First-principles data

In2GaTeSe2 [Cm], -3% uniaxial strain along [100], other dimensions held by r²SCAN+D3(BJ) -> strain energy Es 6.566 meV atom⁻¹, uniaxial stress (+ tensile, − compressive) -2.318 GPa
Hf₃TiC₂S₂ [P3̄m1], under biaxial strain of +1.2% in the (0001) plane by r2SCAN (remark: doubtful) -> strain energy Es 4.711 meV atom⁻¹
HfPdSi [Pnma], under biaxial strain of -1.5% in the (001) plane by r2SCAN -> strain energy Es 7.833 meV atom⁻¹, average in-plane stress (σxx + σyy)/2 (tensile > 0) -5.309 GPa
Ag₇Ge [Fm3̄m], under biaxial strain of +0.5% in the (001) plane by PET-OMAD-S (machine-learned potential) -> strain energy Es 0.205 meV atom⁻¹, average in-plane stress (σxx + σyy)/2 (tensile > 0) 0.399 GPa
Y3GaSe4S2 [P1], +1.2% biaxial strain in the (001) plane by r2SCAN -> strain energy Es 2.173 meV atom⁻¹, average in-plane stress (σxx + σyy)/2 (tensile > 0) 1.202 GPa
W2CoAl3 [R-3m], +1.5% biaxial strain in the (0001) plane by EAM (force field) (remark: doubtful: it relaxed to a cell whose proportions differ from the given one's by over 8%) -> strain energy Es 5.443 meV atom⁻¹, average in-plane stress (σxx + σyy)/2 (tensile > 0) 3.742 GPa
Ag5Au2 [I4/mmm], +2% biaxial strain in the (100) plane by r²SCAN+D3(BJ) -> strain energy Es 8.723 meV atom⁻¹, average in-plane stress (σxx + σyy)/2 (tensile > 0) 4.065 GPa
PdAu₃Sn₆ [P3m1], under biaxial strain of -0.8% in the (0001) plane by PBEsol -> strain energy Es 1.370 meV atom⁻¹, average in-plane stress (σxx + σyy)/2 (tensile > 0) -0.977 GPa
rhombohedral perovskite lanthanum cobaltate, under biaxial strain of -1% in the (0001) plane by PET-OMat-S (machine-learned potential) -> strain energy Es 1.601 meV atom⁻¹, average in-plane stress (σxx + σyy)/2 (tensile > 0) -2.328 GPa
BaAg2SiSe2Te2 [Fmm2], +2% uniaxial strain along [001] by r2SCAN -> strain energy Es 0.782 meV atom⁻¹, uniaxial stress (+ tensile, − compressive) 0.447 GPa
ZrPtS₄ [P2/m], -1% uniaxial deformation along [001] by PET-OMat-S+D3(BJ) (machine-learned potential) -> strain energy Es 0.609 meV atom⁻¹, uniaxial stress (+ tensile, − compressive) -1.004 GPa
SnCdSSe [P2/m], under biaxial strain of -2.4% in the (001) plane by PET-OMAD-S (machine-learned potential) -> strain energy Es 6.887 meV atom⁻¹, average in-plane stress (σxx + σyy)/2 (tensile > 0) -2.024 GPa